According to rev-vdW-DF2, BH$_{2}$Br on the (321) surface of molybdenum (remark: this method missed its lab check on binding energies; some starts fell apart, so it may be short-lived) has a harmonic free energy of adsorption at 10 Pa and 200 °C of -1.69 eV, a harmonic free energy of adsorption at 10 Pa and 300 °C of -1.43 eV and a harmonic free energy of adsorption at 10 Pa and 400 °C of -1.17 eV.

At the RPBE//rev-vdW-DF2 level, CH$_{3}$I/IrAl(110) with mixed Al/Ir termination (remark: the same calculation in rev-vdW-DF2 missed its lab check on binding energies) shows a harmonic free energy of adsorption at 10 Pa and 200 °C of 0.88 eV, a harmonic free energy of adsorption at 10 Pa and 300 °C of 1.10 eV and a harmonic free energy of adsorption at 10 Pa and 400 °C of 1.32 eV.

According to rev-vdW-DF2, ZnCl$_{2}$ on the (111) surface of rhodium (remark: this method missed its lab check on binding energies; some starts fell apart, so it may be short-lived) has a harmonic free energy of adsorption at 10 Pa and 200 °C of -0.71 eV, a harmonic free energy of adsorption at 10 Pa and 300 °C of -0.48 eV and a harmonic free energy of adsorption at 10 Pa and 400 °C of -0.25 eV.

According to r2SCAN+rVV10//rev-vdW-DF2, MoF6 adsorbed on Si-terminated tetragonal MoSi2(112) (remark: the same calculation in rev-vdW-DF2 missed its lab check on binding energies) has a harmonic free energy of adsorption at 10 Pa and 200 °C of -2.05 eV, a harmonic free energy of adsorption at 10 Pa and 300 °C of -1.83 eV and a harmonic free energy of adsorption at 10 Pa and 400 °C of -1.62 eV.

At the optB88-vdW//rev-vdW-DF2 level, CH3NH2 adsorbed on Co/Si-terminated CoSi(100) (remark: the same calculation in rev-vdW-DF2 missed its lab check on binding energies) shows a harmonic free energy of adsorption at 10 Pa and 200 °C of -0.16 eV, a harmonic free energy of adsorption at 10 Pa and 300 °C of 0.08 eV and a harmonic free energy of adsorption at 10 Pa and 400 °C of 0.33 eV.

At the r2SCAN+rVV10//rev-vdW-DF2 level, Ru(acac)3(ads) on Ru(10$\bar{1}$1) (acac: acetylacetonate) (remark: the same calculation in rev-vdW-DF2 missed its lab check on binding energies; close to its periodic image, so may depend on the cell's size) shows a harmonic free energy of adsorption at 10 Pa and 200 °C of -4.64 eV, a harmonic free energy of adsorption at 10 Pa and 300 °C of -4.23 eV and a harmonic free energy of adsorption at 10 Pa and 400 °C of -3.82 eV.

At the optB88-vdW//rev-vdW-DF2 level, AlH(CH$_{3}$)F adspecies on the Al termination of Al$_{3}$Ta(110) (remark: the same calculation in rev-vdW-DF2 missed its lab check on binding energies) shows a harmonic free energy of adsorption at 10 Pa and 200 °C of -0.62 eV, a harmonic free energy of adsorption at 10 Pa and 300 °C of -0.34 eV and a harmonic free energy of adsorption at 10 Pa and 400 °C of -0.07 eV.

According to RPBE//rev-vdW-DF2, CH$_{2}$CCCCH$_{2}$/CoSi$_{2}$(110) with mixed Co/Si termination (remark: the same calculation in rev-vdW-DF2 missed its lab check on binding energies) has a harmonic free energy of adsorption at 10 Pa and 200 °C of -0.33 eV, a harmonic free energy of adsorption at 10 Pa and 300 °C of -0.01 eV and a harmonic free energy of adsorption at 10 Pa and 400 °C of 0.30 eV.

According to optB88-vdW//rev-vdW-DF2, Al(C2H5)2Cl adsorbed on Al-terminated θ-CuAl2(001) (remark: the same calculation in rev-vdW-DF2 missed its lab check on binding energies) has a harmonic free energy of adsorption at 10 Pa and 200 °C of -0.24 eV, a harmonic free energy of adsorption at 10 Pa and 300 °C of 0.02 eV and a harmonic free energy of adsorption at 10 Pa and 400 °C of 0.29 eV.

According to RPBE//rev-vdW-DF2, AlCl on the (111) surface of iridium (remark: the same calculation in rev-vdW-DF2 missed its lab check on binding energies) has a harmonic free energy of adsorption at 10 Pa and 200 °C of -1.92 eV, a harmonic free energy of adsorption at 10 Pa and 300 °C of -1.69 eV and a harmonic free energy of adsorption at 10 Pa and 400 °C of -1.45 eV.

At the rev-vdW-DF2 level, AlHBr$_{2}$ on the (110) surface of tungsten (remark: this method missed its lab check on binding energies; some starts fell apart, so it may be short-lived) shows a harmonic free energy of adsorption at 10 Pa and 200 °C of -1.66 eV, a harmonic free energy of adsorption at 10 Pa and 300 °C of -1.40 eV and a harmonic free energy of adsorption at 10 Pa and 400 °C of -1.14 eV.

At the optB88-vdW//rev-vdW-DF2 level, CH$_{3}$I adspecies on the Si termination of NiSi$_{2}$(111) (remark: the same calculation in rev-vdW-DF2 missed its lab check on binding energies) shows a harmonic free energy of adsorption at 10 Pa and 200 °C of 0.66 eV, a harmonic free energy of adsorption at 10 Pa and 300 °C of 0.87 eV and a harmonic free energy of adsorption at 10 Pa and 400 °C of 1.08 eV.

At the optB88-vdW//rev-vdW-DF2 level, SiCl3N(C(CH3)(NCH3))(CH3) adsorbed on Si-terminated MnP-type RhSi(011) (axes b < a < c) (remark: the same calculation in rev-vdW-DF2 missed its lab check on binding energies; a lower, chelated state may have been missed) shows a harmonic free energy of adsorption at 10 Pa and 200 °C of 0.11 eV, a harmonic free energy of adsorption at 10 Pa and 300 °C of 0.42 eV and a harmonic free energy of adsorption at 10 Pa and 400 °C of 0.73 eV.

According to rev-vdW-DF2, Ti(N(CH3)2)2Cl2 adsorbed on Al-terminated γ-TiAl(110) (remark: this method missed its lab check on binding energies) has a harmonic free energy of adsorption at 10 Pa and 200 °C of -0.54 eV, a harmonic free energy of adsorption at 10 Pa and 300 °C of -0.18 eV and a harmonic free energy of adsorption at 10 Pa and 400 °C of 0.18 eV.

At the optB88-vdW//rev-vdW-DF2 level, SiI$_{3}$N(CH$_{3}$)$_{2}$ adspecies on the Si termination of TaSi$_{2}$(10$\bar{1}$2) (remark: the same calculation in rev-vdW-DF2 missed its lab check on binding energies) shows a harmonic free energy of adsorption at 10 Pa and 200 °C of 0.49 eV, a harmonic free energy of adsorption at 10 Pa and 300 °C of 0.79 eV and a harmonic free energy of adsorption at 10 Pa and 400 °C of 1.09 eV.

According to r2SCAN+rVV10//rev-vdW-DF2, the H$_{2}$–TiSi$_{2}$(131) adsorption system (Strukturbericht C54 substrate, Si/Ti termination, Miller indices in the a < b < c setting) (remark: the same calculation in rev-vdW-DF2 missed its lab check on binding energies) has a harmonic free energy of adsorption at 10 Pa and 200 °C of 0.49 eV, a harmonic free energy of adsorption at 10 Pa and 300 °C of 0.66 eV and a harmonic free energy of adsorption at 10 Pa and 400 °C of 0.84 eV.

According to RPBE//rev-vdW-DF2, SiH$_{3}$CH$_{3}$ adsorption on Ru/Si-terminated CsCl-type RuSi(110) (remark: the same calculation in rev-vdW-DF2 missed its lab check on binding energies) has a harmonic free energy of adsorption at 10 Pa and 200 °C of 0.31 eV, a harmonic free energy of adsorption at 10 Pa and 300 °C of 0.55 eV and a harmonic free energy of adsorption at 10 Pa and 400 °C of 0.80 eV.

According to optB88-vdW//rev-vdW-DF2, AlI$_{3}$ adspecies on the Al termination of Al$_{3}$Ti(110) (remark: the same calculation in rev-vdW-DF2 missed its lab check on binding energies; some starts fell apart, so it may be short-lived) has a harmonic free energy of adsorption at 10 Pa and 200 °C of -1.05 eV, a harmonic free energy of adsorption at 10 Pa and 300 °C of -0.78 eV and a harmonic free energy of adsorption at 10 Pa and 400 °C of -0.52 eV.

At the r2SCAN+rVV10//rev-vdW-DF2 level, CH3F adsorbed on Cu(111) (remark: the same calculation in rev-vdW-DF2 missed its lab check on binding energies) shows a harmonic free energy of adsorption at 10 Pa and 200 °C of 0.70 eV, a harmonic free energy of adsorption at 10 Pa and 300 °C of 0.89 eV and a harmonic free energy of adsorption at 10 Pa and 400 °C of 1.07 eV.